DFT results

r²SCAN run on GeN2OSi (No. 8), neutral missing Ge atom (VGe), 30-atom cell, from the pure elements (remark: doubtful: it includes the strain energy of another functional's geometry) finished: defect formation energy = 9.80 eV
HSE06@PBE run on CaCdF4 (No. 12), (100) surface, 12.5 Å film finished: electron affinity = 3.21 eV
GGA-PBEsol run on CoAgIr (Imm2), (100) surface, 4.0 Å film finished: surface energy = 2.38 J/m²
LAK run on O4Sn3Zn (No. 25), freestanding sheet, 2 layers (remark: doubtful) finished: electron affinity = 2.73 eV
GGA-PBE run on CNNb4S2 (No. 164), (11-20) surface, 8.3 Å film finished: density of states within about 0.2 eV of the Fermi level = 0.568 states/eV per atom
HSE06@PBE run on indium(III) phosphide, (110)-cut slab, about 13 Å thick finished: ionization potential = 5.57 eV
HSE06@PBE run on kyanite (Al2O5Si) (No. 2), neutral missing Si atom (VSi) (site 1 of 2), 32-atom cell finished: calculated widest gap near the Fermi level = 3.837 eV, calculated gap between filled and empty levels = 1.694 eV, net spin moment of the cell = 4 μB, largest spin moment on one atom = 0.524 μB [experiment: undoped Al2O5Si (kyanite, P-1): band gap = 9.4 eV (300 K, normal-incidence specular reflectance)]
GGA-PBEsol run on Cl4H2Mg3, (100)-cut slab, about 7 Å thick (on the ordered crystal's own axes), with F for the outermost Cl finished: height between the outermost atoms = 5.721 Å, distance from a replaced site to the nearest atom of the rest of the film = 1.923 Å
GGA-PBEsol run on face-centered cubic copper, (110) surface, 8.7 Å film finished: density of states within about 0.2 eV of the Fermi level = 0.280 states/eV per atom
AM05 run on wurtzite Si0.5Ge0.5, (10-10) surface, 16.9 Å film, hydrogen-capped finished: calculated band gap = 0.70 eV [experiment: Si0.5Ge0.5 (alloy, amorphous): optical gap = 1.45 eV (film, hydrogenated a-Si,Ge:H, about 50 at.% Ge, glow discharge, Tauc plot)]
GGA-PBE run on C2MoSi (No. 186) finished: lattice constant a = 3.113 Å, lattice constant c = 11.19 Å
LAK run on LaLuO3 (P3m1), (11-20) surface, 7.5 Å film finished: ionization potential = 4.44 eV
MACE-MPA-0 (machine-learned potential) run on Ga2GeMgN4 (No. 25), neutral antisite Mg on the Ge sublattice (MgGe), 32-atom cell, from the pure elements finished: defect formation energy = 0.61 eV
DFT-LDA run on RbC8 (P6/mmm) finished: lattice constant a = 4.923 Å, lattice constant c = 5.468 Å, density = 2.627 g/cm³, mean distance to the nearest neighbour = 1.605 Å, shortest distance between two atoms = 1.421 Å
DFT-LDA run on WMoSe4 (P-3m1), neutral Se-on-W antisite, 36-atom cell finished: largest spin moment on one atom = 0.004 μB
GGA-PBEsol run on As3BrCl2Zn6 (No. 157), (10-10) surface, 6.2 Å film finished: mean distance to the nearest neighbour = 2.361 Å, distance between the film's outermost nuclei = 4.710 Å, shortest distance between two atoms = 2.304 Å
GGA-PBEsol run on CoNiPt (No. 129), Pd at the Pt position (PdPt), 25% Pd (remark: doubtful) finished: density of states within about 0.4 eV of the Fermi level = 1.212 states/eV per atom, net spin moment of the cell = 11.04 μB, largest spin moment on one atom = 1.860 μB
MACE-MPA-0 (machine-learned potential) run on diplatinum silicide (No. 139), Zn at the Si position (ZnSi), 1 in 8 (remark: doubtful) finished: substitution energy = 1.07 eV
GGA-PBE run on thallium(I) fluoride-I, freestanding sheet, 2 layers finished: hole mass (harmonic mean over directions) = 1.180 m_e
MACE-MPA-0 (machine-learned potential) run on Ge6Si5Sn (No. 25), neutral antisite Sn on the Ge sublattice (SnGe) (site 4 of 4), 24-atom cell, from the pure elements finished: defect formation energy = 0.35 eV
GGA-PBEsol run on ordered In0.25Ga0.75P0.25As0.5Sb0.25 (No. 25) finished: density = 5.266 g/cm³, mean distance to the nearest neighbour = 2.445 Å, lattice constant a = 4.124 Å, lattice constant b = 8.226 Å, lattice constant c = 5.824 Å, mean distance from In to its 4 nearest neighbours = 2.591 Å
HSE03 run on Nb4CrN5 (I4/mmm), (110) surface, 8.6 Å film (remark: not the ground state) finished: largest spin moment on one atom = 2.731 μB
GGA-PBE run on Al2Co3Ti (No. 51), neutral missing Al atom (VAl) (site 1 of 2), 24-atom cell finished: density of states within about 0.4 eV of the Fermi level = 0.503 states/eV per atom
r²SCAN run on Si4Ge3C (P-43m), neutral C vacancy, 64-atom cell finished: density of states within about 0.4 eV of the Fermi level = 0.146 states/eV per atom
PET-MAD-S 1.6 (machine-learned potential) run on Ge2Li2MgSn (No. 160) finished: volume = 21.1 Å³ per atom
r²SCAN run on cerium trialuminide, (111)-cut slab, about 10 Å thick finished: density of states within about 0.2 eV of the Fermi level = 1.364 states/eV per atom
GGA-PBE run on ordered Sc0.75Al0.25N (No. 166), (11-20) surface, 4.7 Å film finished: electron affinity = 3.34 eV
r²SCAN+D3(BJ) run on FSbSe2Sr (No. 129) finished: volume = 23.8 Å³ per atom
PET-OMat-S (machine-learned potential) run on GePt3Si (No. 63), Sb at the Ge position (SbGe), 1 in 6 finished: substitution energy = 0.59 eV
GGA-PBE run on Al3HfNi3Zr2 (No. 38), (010) surface, 5.9 Å film finished: density of states within about 0.2 eV of the Fermi level = 1.000 states/eV per atom
GGA-PBE run on Li2AuCd (Fm-3m), neutral Cd-on-Au antisite, 32-atom cell finished: density of states within about 0.4 eV of the Fermi level = 0.291 states/eV per atom
GGA-PBE run on ordered Ba0.75Sr0.25S (No. 221) finished: highest zone-centre vibration of the computed cell = 187.4 cm⁻¹, energy of mixing from SrS and BaS in the Fm-3m structure = 24.73 meV/atom